Calculated properties

PBE0-D3(BJ)//ωB97X-D3(BJ) run on gas-phase reaction IrCl(CO)3 + HI → IrI(CO)3 + HCl (remark: the same calculation in ωB97M-V missed its lab check on transition metals' reaction enthalpies) finished: molar reaction enthalpy ΔrH at T = 298 K = -38.4 kJ/mol
TASK on r²SCAN geometries run on rutile GeO2 (P42/mnm) with Nb on 4.17% of the Ge sites (1.5×10²¹ cm⁻³), periodic array of neutral dopants, at the undoped r2SCAN lattice, no spin-orbit coupling (remark: not checked against measurements) finished: calculated ε̄_d(maj) − EV of the in-gap Nb d level, majority spin = 2.75 eV, calculated E_min(Nb d, majority spin, gap) − E_VBM = 2.74 eV, calculated top of the majority-spin-channel Nb d defect band in the gap, referenced to the VBM = 2.76 eV, occupation of the majority-spin Nb d level in the band gap = 100 %, niobium share of the majority-spin Nb d band in the band gap = 80 %
CCSD(T) with measured sublimation enthalpies and rev-vdW-DF2's formation energy of the solid run on reaction 3 Al(CH3CH(CH2)CH3)3(g) + 2 Ni(PF3)4(g) → Ni2Al3(s) + 9/2 CH3CH(CH3)CH3(g) + 9/2 CH3C(CH2)CH3(g) + 8 PF3(g) finished: ΔrH(298 K) = 0.69 eV
rev-vdW-DF2 run on α-cristobalite SiO2(101) surface with 4.9 single silanol groups per nm², band of the O-H stretch of hydrogen-bonded OH bonded to Si (one mode per cell) at the reacting site after the step O-SiMe3* + WF6 → O-WF5* + SiMe3F (earlier: SiMe3(NMe2) binds at O-H and loses NMe2 as HNMe2), 1.6 nm² surface cell (remark: such values missed their lab check in r2SCAN+rVV10; the product may have lower forms) finished: harmonic frequency ω = 3653 cm-1